First-principles data

* bond-breaking step that turns adsorbed Hf(NH2)I2 into adsorbed Hf(NH)I2 plus hydrogen adatom on Hf/N-terminated HfN(100): optB88-vdW//rev-vdW-DF2 (remark: the same calculation in rev-vdW-DF2 missed its lab check; the program warned about an electronic state; the barrier may be too low, as DFT didn't follow the whole path) intrinsic activation energy of the surface step, from the adsorbed reactant 0.66 eV
* Si (elemental silicon), V_Si-Cl_i pair, most stable configuration of each charge state: DFT (r2SCAN) (remark: the spin is unsure) lowest principal value of the elastic dipole tensor for q = +1, E_F = E_VBM (positive = expansive) 3.2 eV, middle principal elastic dipole moment at charge +1, Fermi level at VBM (sign convention: positive expands the crystal) 7.0 eV, maximum eigenvalue of the elastic dipole tensor P_ij for q = +1 and E_F = E_VBM (positive = expansive) 9.1 eV
* O atom transfer from adsorbed MoO2I2 to the Si-terminated (112) surface of tetragonal MoSi2, leaving MoOI2*: RPBE//rev-vdW-DF2 (remark: the surface itself rearranges) intrinsic activation energy of the surface step, from the adsorbed reactant 0.21 eV, E_TS − E(gas-phase reactant) -1.23 eV
* gaseous GaCl3(OMe2)⁻, doublet, in loosely held pieces, anion of: trichloro(dimethyl ether)gallium: ωB97X-D3(BJ) Hirshfeld partial charge on gallium 0.16 e, Hirshfeld charge on each Cl atom -0.35 e, Hirshfeld spin population on the Ga atom 0.69, Hirshfeld spin density on each chlorine atom 0.10
* gas-phase oxygen atom transfer (OAT) reaction of MoO3 with CO forming MoO2 and CO2: r²SCAN-D4//ωB97X-D3(BJ) (remark: the same calculation in ωB97M-V missed its lab check on activation energies) ΔH‡(298 K) relative to separated reactants on the triplet surface 138.7 kJ mol⁻¹
* HfO2 (space group Pca21), C on O's site, charge +3, spin 1/2, on the O site with 4 Hf at a mean 2.18 Å, about C1 symmetry: PBEsol on HSE06 geometries (remark: the electron may be partly the host's own) total net spin on carbon atoms 0.52 electrons, total net spin on hafnium atoms 0.17 electrons, total net spin on oxygen atoms 0.30 electrons
* two-atom system of uncharged Li and Si in free space, lowest potential curve found, separated-atom asymptote set to zero: scalar-relativistic Hartree-Fock (remark: not checked against measurements) E_int at R = 0.6 Å 92.51 eV, E_int at R = 0.7 Å 56.52 eV, E_int at R = 0.8 Å 36.36 eV, E_int at R = 0.9 Å 24.67 eV, E_int at R = 1 Å 17.54 eV, E_int at R = 1.1 Å 12.90 eV
* gas-phase dissociation MoCl5(NMe3)⁺ (in loosely held pieces) → MoCl5 + NMe3⁺: ωB97M-V//ωB97X-D3(BJ) (remark: not checked against measurements) dissociation energy at 0 K 0.44 eV